Computed values

Task: estimate the r²SCAN with independent particles and HSE06's gap result for TeSe2 in C2.
Answer: polarization-dependent absorption edge shift 0.33 eV, ion-clamped dielectric constant within the independent-particle approximation (IPA) 24.88, photovoltaic efficiency limit for an absorber thickness of 500 nm 24.0 % and abs. coeff. (589 nm) 78.45 per μm

Task: estimate the r²SCAN+rVV10 result for Cu3SbTe4 in I-42m.
Answer: bulk modulus B 57 GPa

Task: estimate the r²SCAN+rVV10 result for Be2Si2Sb3P in C2.
Answer: calculated bandgap 0.73 eV

Task: estimate the r²SCAN result for ordered Sc0.25Al0.75N in Cm, no. 8.
Answer: electronic dielectric permittivity ε_el (r2SCAN meta-GGA) 4.81

Task: estimate the the Boltzmann equation for a metal (r²SCAN, scaled by Ziman's formula, with PBEsol's spin-orbit correction) result for Ta2V3Si in P6_3/mmc, no. 194.
Answer: phonon-limited resistivity at 77 K from the Ziman formula (r2SCAN, including any spin-orbit correction) 11.52 μΩ cm

Task: estimate the r²SCAN result for CuHg2AlTe4 in I-4, no. 82 (temperature: 300, grain: 20).
Answer: highest principal lattice thermal conductivity (LTC) at 300 K from an r2SCAN phonon BTE calculation 1.24 W m⁻¹ K⁻¹, mean κ_lat at 300 K with no phonon–isotope scattering (r2SCAN phonon BTE) 1.19 W m⁻¹ K⁻¹, 4ph scattering rate Γ_4ph normalised by the total rate for heat-carrying modes at 300 K (BTE with r2SCAN force constants) 29.2 %, phonon mean free path at 50% cumulative lattice thermal conductivity at 300 K (BTE, r2SCAN) 102.3 nm, a-axis lattice thermal conductivity at 300 K (r2SCAN, phonon BTE) 1.15 W m⁻¹ K⁻¹ and κ_L along b at 300 K (r2SCAN, phonon BTE) 1.15 W m⁻¹ K⁻¹

Q: What does the Boltzmann equation for a metal (r²SCAN, scaled by Ziman's formula, with PBEsol's spin-orbit correction) give for NbNi4Au in F-43m?
A: The Ziman resistivity ρ_e-ph at T = 77 K is 5.42 μΩ cm.

Experiment gives In (I4/mmm) a cohesive energy of 58 kcal/mol (298 K). Experiment gives In (face-centred tetragonal, I4/mmm) a density of 7.29 g/cm³ (293 K, X-ray diffraction).
Task: estimate the r²SCAN+rVV10 result for fcc indium.
Answer: theoretical density 7.43 g cm⁻³, formation energy ΔE_cp relative to the most competing phases 0 meV atom⁻¹, E_coh 2.65 eV/atom and total density of states (TDOS) at E_F 0.43 per eV per atom

Q: What does r²SCAN give for Sc7P3 in P6_3mc, no. 186?
A: The theoretical density is 3.42 g cm⁻³, the formation energy ΔE_cp relative to the most competing phases is 9 meV atom⁻¹, the E_coh is 4.89 eV/atom and the total density of states (TDOS) at E_F is 0.56 per eV per atom.

Task: estimate the r²SCAN+D4 result for the (01-12) surface of La2Ga2Se in R-3m, no. 166.
Answer: surface energy per unit area 1.21 J m⁻²

Task: estimate the Meep, on r²SCAN result for Pr2Ni3Rh in R-3m, no. 166.
Answer: image contrast of the mask's dense lines 92.6 % and reticle-induced offset in best focus between two pitches 14.0 nm

Task: estimate the r²SCAN result for AgInSnS4 in Imma, no. 74.
Answer: net magnetization 0.00 Bohr magnetons per atom